First-principles data

r2SCAN+rVV10 predicts that rhombohedral CeBa<sub>4</sub>O<sub>6</sub> (space group #167) has a bulk modulus of 79 GPa.
r2SCAN+rVV10 gives orthorhombic Au<sub>6</sub>MgSc<sub>5</sub> (space group #71) a bulk modulus of 111 GPa.
DFT-r2SCAN predicts that La2MnVO6 (space group P21/c) has a bulk modulus of 157 GPa.
DFT-r2SCAN gives hexagonal Ni<sub>3</sub>Ta<sub>4</sub> (space group #191) a bulk modulus of 226 GPa.
DFT-r2SCAN predicts that Zr3Co4Ge4 (space group Immm) has a bulk modulus of 151 GPa.
DFT-r2SCAN predicts that tetragonal Ga<sub>2</sub>MgSc<sub>2</sub> (space group #127) has a bulk modulus of 76 GPa.
DFT-r2SCAN predicts that rhombohedral MoVO<sub>3</sub> (space group #161) has a bulk modulus of 208 GPa.
DFT-r2SCAN predicts that Hf9W4B (space group P63/mmc) has a bulk modulus of 160 GPa.
r2SCAN+rVV10 gives PbFeO(BO3) (space group Pnma) a bulk modulus of 76 GPa.
DFT-r2SCAN gives orthorhombic NbCu<sub>3</sub>Te<sub>2</sub>Se<sub>2</sub> (space group #35) a bulk modulus of 37 GPa.
DFT-r2SCAN predicts that cubic Zn<sub>7</sub>Mo (space group #225) has a bulk modulus of 118 GPa.
DFT-r2SCAN predicts that orthorhombic ZnZr<sub>4</sub>C<sub>2</sub> (space group #63) has a bulk modulus of 154 GPa.
r2SCAN+rVV10 predicts that rhombohedral Nb<sub>4</sub>AgS<sub>8</sub> (space group #160) has a bulk modulus of 58 GPa.
r2SCAN+rVV10 gives monoclinic In<sub>2</sub>Se<sub>5</sub> (space group #9) a bulk modulus of 21 GPa.
r2SCAN+rVV10 gives monoclinic V<sub>3</sub>ScO<sub>9</sub> (space group #15) a bulk modulus of 33 GPa.
DFT-r2SCAN gives hexagonal Ti<sub>2</sub>Zr (space group #191) a bulk modulus of 96 GPa.
r2SCAN+U gives trigonal V<sub>2</sub>Cd<sub>2</sub>BaO<sub>8</sub> (space group #147) a bulk modulus of 63 GPa.
r2SCAN+rVV10 predicts that triclinic C<sub>3</sub>H<sub>3</sub>O<sub>3</sub>N<sub>7</sub> (space group #2) has a bulk modulus of 16 GPa.
DFT-PBEsol predicts that Ca2NiGe2 (space group C2/m) has a bulk modulus of 64 GPa.
DFT-r2SCAN gives CoPdSb2 (space group P-3m1) a bulk modulus of 117 GPa.
DFT-r2SCAN predicts that KNi4Sb2 (space group R-3m) has a bulk modulus of 63 GPa.
DFT-r2SCAN gives ScNi3Ga2 (space group P-3m1) a bulk modulus of 135 GPa.
DFT-r2SCAN predicts that Li4Mn3Fe3Nb2O16 (space group P1) has a bulk modulus of 135 GPa.
DFT-r2SCAN gives monoclinic SnZr<sub>3</sub>O<sub>8</sub> (space group #3) a bulk modulus of 155 GPa.
DFT-r2SCAN predicts that orthorhombic Pd<sub>4</sub>Sr<sub>3</sub>P<sub>4</sub> (space group #47) has a bulk modulus of 94 GPa.
DFT-r2SCAN predicts that orthorhombic MgTeO<sub>4</sub> (space group #63) has a bulk modulus of 60 GPa.
r2SCAN+rVV10 gives orthorhombic SnInSc (space group #63) a bulk modulus of 71 GPa.
DFT-r2SCAN gives ErAsO4 (space group I41/amd) a bulk modulus of 148 GPa.
DFT-r2SCAN gives cubic La<sub>4</sub>As<sub>3</sub> (space group #220) a bulk modulus of 65 GPa.
DFT-r2SCAN gives orthorhombic VCaNaO<sub>4</sub> (space group #63) a bulk modulus of 80 GPa.
DFT-r2SCAN gives tetragonal ordered Hf<sub>0.2</sub>Zr<sub>0.8</sub>C (space group #139) a bulk modulus of 234 GPa.
DFT-r2SCAN predicts that Y6SbS4 (space group C2/m) has a bulk modulus of 79 GPa.